Crystal, Symmetry, System, Functional, Remark, Result, experiment
Ru, "Fm3̄m, cubic", -, rSCAN, -, N(E) within ~0.2 eV of EF 1.014 states/eV per atom; average vF 7.208 10⁵ m/s, -
ScZrTaV, "Pmm2, orthorhombic", +1.5% equibiaxial strain in (001), PW91, -, N(E) within ~0.2 eV of EF 1.129 states/eV per atom; average vF 3.064 10⁵ m/s, -
Mn2ZnAl, P4/mmm, -1.6% uniaxial strain along [001], GGA-PBEsol, -, N(E) within ~0.2 eV of EF 0.689 states/eV per atom; average vF 3.617 10⁵ m/s; near-EF spin polarization -48.35 %; maximum atom-resolved spin moment 2.434 μB; ΔE vs. the undeformed cell 1.227 meV per atom; longitudinal stress in uniaxial tension (+) or compression (−) -1.317 GPa, -
Fe₅Co₃Pd₂, "P4/mmm, tetragonal", -, GGA-PBEsol, -, N(E) within ~0.2 eV of EF 0.820 states/eV per atom; near-EF spin polarization -64.72 %; maximum atom-resolved spin moment 2.977 μB, -
Mo₂ReS₃Se₃, -, "isolated sheet, both in-plane lattice constants changed by -0.75%", GGA-PBEsol, "doubtful: the average over energy may be far from the value at the Fermi level itself, and can even change the other way", N(E) within ~0.2 eV of EF 0.706 states/eV per atom, -
Cu3Au-type NaPb₃, -, -, LDA (VWN), -, N(E) within ~0.2 eV of EF 0.508 states/eV per atom, -
BaMnIrAs₂, "I4̄m2, tetragonal", -, r2SCAN meta-GGA, -, N(E) within ~0.2 eV of EF 0.584 states/eV per atom; near-EF spin polarization 39.87 %; maximum atom-resolved spin moment 3.541 μB, -
Sr₂CoAg, "P4/mmm, tetragonal", -, GGA-PBEsol, -, N(E) within ~0.2 eV of EF 1.181 states/eV per atom; average vF 2.158 10⁵ m/s; near-EF spin polarization -64.71 %; maximum atom-resolved spin moment 1.176 μB, -
Mg2Hg2SSeTe2, P4mm, -, rev-vdW-DF2, -, N(E) within ~0.2 eV of EF 0.260 states/eV per atom, -
CoPd3GeSi3, Pm, -, GGA-PBEsol, -, N(E) within ~0.2 eV of EF 0.292 states/eV per atom, -
ThCr2Si2-type BaNi₂As₂, -, +1.2% strain applied along the [110] axis, GGA-PBE, -, N(E) within ~0.2 eV of EF 0.739 states/eV per atom, -
SnSi3Ge4, R3m, -3.6% biaxial strain in the (10-10) plane, GFN1-xTB (tight binding), -, N(E) within ~0.2 eV of EF 0.090 states/eV per atom; ΔE vs. the undeformed cell 25.75 meV per atom; avg. in-plane stress (+ = tension) -4.682 GPa, -
β1-Cu₃Al, "Fm3̄m, cubic", -, GGA-PBE, -, N(E) within ~0.2 eV of EF 0.274 states/eV per atom; average vF 11.72 10⁵ m/s; G_Hill 33.75 GPa; E_VRH 93.23 GPa; c11 134.2 GPa; c12 129.2 GPa, "Cu3Al (bcc, Im-3m): Young's modulus = 81.4 GPa (polycrystal, 873 K)"
WC-type NbN, "P6̄m2, hexagonal", -1.6% equibiaxial strain in (0001), GGA-PBE, -, N(E) within ~0.2 eV of EF 0.102 states/eV per atom; ΔE vs. the undeformed cell 13.40 meV per atom; avg. in-plane stress (+ = tension) -12.38 GPa, -
CoPd₂NiGe₄, "Pm, monoclinic", "[001] axis strained by +1.5%, remaining dimensions unchanged", LAK, -, N(E) within ~0.2 eV of EF 0.282 states/eV per atom, -
AlSbP₂Br₂, "P2/m, monoclinic", under an applied pressure of 1 GPa, GGA-PBEsol, -, N(E) within ~0.2 eV of EF 0.233 states/eV per atom, -
TaTiIr4, F-43m, -, r2SCAN+SOC, -, N(E) within ~0.2 eV of EF 1.111 states/eV per atom, -
Li₂NiAs₂, "Cmcm, orthorhombic", -, DFT-LDA, -, N(E) within ~0.2 eV of EF 0.211 states/eV per atom, -
NbPI, "P6̄m2, hexagonal", -, DFT-LDA, -, N(E) within ~0.2 eV of EF 0.867 states/eV per atom, -
Mo2GeO2, -, sheet, GGA-PBEsol, -, N(E) within ~0.2 eV of EF 0.952 states/eV per atom, -
Eu₂GaAl₃, "R3̄m, rhombohedral", -0.75% equibiaxial strain in (0001), GGA-PBEsol, doubtful, N(E) within ~0.2 eV of EF 1.182 states/eV per atom; near-EF spin polarization 64.64 %, -
Pb2Si3Ge5, I-4m2, -, GGA-PBEsol, -, N(E) within ~0.2 eV of EF 0.101 states/eV per atom, -
L12 La₃In, "Pm3̄m, cubic", -, PBE+rVV10L, -, N(E) within ~0.2 eV of EF 1.429 states/eV per atom; average vF 2.931 10⁵ m/s, -
ReRu₃, "P6₃/mmc, hexagonal", -, GGA-PBE, -, N(E) within ~0.2 eV of EF 0.673 states/eV per atom, -